Calculated properties

At the DFT (r2SCAN) level, BaCa2Bi3 (Cmcm, no. 63) shows an electric field gradient Vzz at the Bi site of 105.57 10²¹ V/m², a ηQ(Bi) of 0.11 and a highest ²⁰⁹Bi NQR frequency of 179.4 MHz.